According to r2SCAN+rVV10, a Hf atom (bonded to 4 I, and to 2 F of the surface) of intact adsorbed HfI4 on monoclinic HfO2(-111) fluorinated to 18.3 F atoms/nm² (coverage 0.76 per nm²) (remark: the surface is metastable, as it has a lower form; at best metastable, as a reacted form is lower; a bond of the surface opens) has a shortest Hf–I bond of 2.68 Å, a longest Hf-I bond distance of 3.06 Å, a minimum Hf–F bond distance to the substrate of 2.18 Å, a largest Hf(adsorbate)–F(surface) bond distance of 2.24 Å and a height above the topmost non-hydrogen atom of the adsorbate-free surface of 1.5 Å.
According to DFT-PBEsol, a-Ru48Al12C40 (melt-quenched) (remark: some light atoms bonded to each other; a learned potential made the glass) has a total DOS per atom at the Fermi energy of 0.47 states/(eV atom).